substitutional B on Si site 4 of plane 4, with 4 Si nearest neighbors, in sample 14 of an amorphous Ti$_{0.50}$Si$_{0.50}$ contact to Si was studied in r2SCAN (VASP, relaxed), where its segregation energy from the bulk equals -0.519 eV, its shift of the electron barrier equals 0.521 eV and its volume added by the dopant equals -10.9 Å³.
Within a tunnelling model on HSE06+SOC, In for Si in plane 3 (site 1, with 2 Ge and 2 Si as neighbours) at a contact of amorphous Ti0.50(Si,Ge)0.50 on Si0.5Ge0.5, wide sample 1 is found to have a log10 of the contact resistivity in Ω cm² of -9.20.
a Σ9(114) grain boundary in Ir with its roomy atom taken out and its tight atom taken out was studied in PET-MAD (a learned potential), where its segregation energy per defect equals -0.166 eV, its boundary energy equals 2.96 J/m² and its excess volume equals 0.870 Å.
Within r2SCAN (our DFT code), a Σ5(310) grain boundary in Co, second form, with H in hole 1 and Si in hole 2 and Si in hole 3 and F for its roomy atom is found to have a specific resistance of 1.819 fΩ m².
Within PET-MAD (a learned potential, unrelaxed), Sn for Si in the film (site 6, with 6 Ti and 3 Si as neighbours) at a contact of amorphous Ti0.62Si0.38 on Si, sample 4 is found to have a segregation energy from the bulk of 1.76 eV.
oxygen on Mo(110) at -3% strain was studied in r2SCAN (VASP, four layers), where its O adsorption energy at 1/4 ML equals -4.35 eV, its O adsorption energy from 1/4 to 1/2 ML equals -3.97 eV and its change in work function at 1/4 ML equals -0.01 eV.
silicon moving by the Si(0)-Si(2+)-O route at the boundary of SiO$_2$ with (110)-oriented silicon (entry 40 of model D, Si-Si length 2.34 Å, Si-O-Si angle 140 deg) at a strain of +3.0% was studied in PET-MAD (a learned potential), where its energy change in the hop equals 0.373 eV and its migration barrier equals 0.548 eV.
C2H4 leaving H3Si-CH2CH2F was studied in OrbMol (a learned potential, on PBE0 structures), where its barrier equals 1.445 eV and its reaction energy equals -0.704 eV.
Within PET-MAD (a learned potential), a Σ11(113) grain boundary in Cu with C for its roomy atom and C for its tight atom, in a 4-fold cell is found to have a segregation energy per defect of 0.558 eV, a boundary energy of 0.765 J/m² and an excess volume of 0.572 Å.
a Σ17(530) W grain boundary co-doped with F (interstitial, site 1) and Cl (substitutional, tight site) was studied in PET-MAD (a learned potential), where its segregation energy per defect equals -3.98 eV, its boundary energy equals -1.89 J/m² and its excess volume equals 1.10 Å.
O-covered Rh(111) under a strain of +3% was studied in r2SCAN (our DFT code, four layers), where its O adsorption energy at 1/4 ML equals -2.25 eV and its upright O vibration at 1/4 ML equals 417 cm⁻¹.
oxygen on a monolayer of Pd on Au(111), after 300 L of O2 at 600 K was studied in PET-MAD (a learned potential), where its adsorption energy of the last O atoms equals -1.42 eV and its mean O adsorption energy equals -1.98 eV.
Within r2SCAN (VASP, relaxed, spin orbit: False), substitutional In on Si site 4 of plane 4, with 4 Si nearest neighbors, in sample 4 of an amorphous Mo$_{0.33}$Si$_{0.67}$ contact to Si is found to have a segregation energy from the bulk of -0.297 eV, a shift of the electron barrier of 0.389 eV and a volume added by the dopant of 6.05 Å³.
O-covered Re(0001) under a strain of +2% was studied in r2SCAN (our DFT code, four layers), where its O adsorption energy at 1/4 ML equals -3.98 eV, its O adsorption energy from 1/4 to 1/2 ML equals -3.86 eV, its O adsorption energy from 1/2 to 1 ML equals -3.38 eV and its upright O vibration at 1/4 ML equals 523 cm⁻¹.
Within PET-MAD (a learned potential), Sb hopping along Si⁰-Si²⁺-O at a thick Si(001)/SiO2 interface, model C (entry 30: Si-Si 2.33 Å, Si-O-Si 141°) is found to have an energy change in the hop of -0.935 eV and a migration barrier of 0.886 eV.
Within r2SCAN meta-GGA, substitutional Ga on Si site 1 (3 Ge and 1 Si neighbours) in plane 1 of the a-Ti$_{0.50}$(Si,Ge)0.50/Si$_{0.5}$Ge$_{0.5}$ contact (wide sample 10) is found to have a volume added by the dopant of -0.273 Å³, an energy left once the dopant is taken out of 0.0015 eV and a volume change left once the dopant is taken out, in size of 0.14 Å³.
oxygen chemisorbed on a one-atom-thick aluminum overlayer on silver on the (111) face of gold was studied in the mean of r2SCAN and BEEF-vdW, where its O adsorption energy at 1/4 ML equals -4.39 eV, its upright O vibration at 1/4 ML equals 321 cm⁻¹ and its energy of swapping the top two layers under oxygen equals 1.9 eV/atom.
Ca hopping along Si⁴⁺-S(for O)-Si⁴⁺ in amorphous SiO2, model A (across 22: Si-O-Si 136°) with charge +2 was studied in HSE06 hybrid DFT, where its formation energy relative to the atom in crystalline Si and a host with the same charge equals -12.1 eV and its energy change in the hop equals 0.184 eV.
substitutional Ga on Si site 1 of plane 2, with 4 Si nearest neighbors, in sample 2 of an amorphous Ti$_{0.33}$Si$_{0.67}$ contact to Si was studied in HSE06+SOC, where its segregation energy from the bulk equals -0.438 eV and its shift of the electron barrier equals 0.124 eV.
Within a tunnelling model on HSE06+SOC, Se for Si in the film (site 1, with 4 Ti and 3 Si as neighbours) at a contact of amorphous Ti0.50Si0.50 on Si, wide sample 1 is found to have a log10 of the contact resistivity in Ω cm² of -9.30.
oxygen adsorbed on a single atomic layer of titanium on rhenium (0001) subjected to +2% strain was studied in the mean of r2SCAN and BEEF-vdW, where its O adsorption energy at 1/4 ML equals -6.42 eV and its energy of swapping the top two layers under oxygen equals 1.0 eV/atom.
Within PET-MAD (a learned potential), the Cu Σ5(310) GB with S substituted at its small-volume site and a vacancy at its large-volume site is found to have a segregation energy per defect of -0.672 eV and an excess volume of 1.46 Å.
Within LDA (SIESTA, unrelaxed, minimal basis), the Ru (10$\bar{1}$4) GB + 2 O (interstitial, sites 1 and 3) is found to have a specific resistance of 0.5883 fΩ m².
Within PET-MAD (a learned potential), a Σ5(210) grain boundary in Cu with O for its roomy atom and its tight atom taken out is found to have a segregation energy per defect of -1.07 eV, a boundary energy of -0.103 J/m² and an excess volume of 0.671 Å.